Task: estimate the rVV10 result for I incorporated on the S sublattice (I_S) in LaCu2Bi2S2O4 (C2/m, No. 12) (1 out of 8) (remark: doubtful: it relaxed to a cell whose proportions differ from the given one's by over 8%).
Answer: substitution energy E_sub -0.60 eV

Task: estimate the DFT-PBEsol result for Te incorporated on the Mg sublattice (Te_Mg) in bridgmanite (magnesium metasilicate) (Pnma, No. 62) (1 out of 8).
Answer: substitution energy E_sub 9.78 eV

Task: estimate the DFT (r2SCAN) result for Ba3SrRh4Co4Sn8 (I4mm).
Answer: mean density of states in a window of roughly ±0.4 eV centred on E_F 0.812 states/eV per atom and formation energy referenced to the P4/nmm phases of BaRhCoSn2 and SrRhCoSn2 1.571 meV/atom

Task: estimate the DFT-PBEsol result for Fr6Ga8Sn (Cm, No. 8) (distant dopant pair).
Answer: pair interaction energy E_int (negative values indicate attraction) -0.034 eV

Q: What does DFT (r2SCAN) give for Hf2Zr2MoWIr2 (P-4m2)?
A: The mean density of states in a window of roughly ±0.4 eV centred on E_F is 0.775 states/eV per atom and the formation energy referenced to the F-43m phases of HfZrMoIr and HfZrWIr is 0.349 meV/atom.

Task: estimate the DFT-PBEsol result for the (110) face of CuSbS2 (copper antimony disulfide) (C2/c, No. 15) (4.9 Å thin film) (remark: doubtful: the cells may differ in a second way, such as a distortion that only some of them made, so their differences needn't come from the stated change).
Answer: surface energy γ 0.11 J/m2

Task: estimate the hybrid DFT (HSE06) result for the (11-20) surface of Ta2MoN3 (P-6m2) (8.7 Å film).
Answer: mean density of states in a window of roughly ±0.2 eV centred on E_F 0.297 states/eV per atom

Q: What does SCAN give for ScZrSe3 (P-6c2)?
A: The mean density of states in a window of roughly ±0.4 eV centred on E_F is 0.278 states/eV per atom.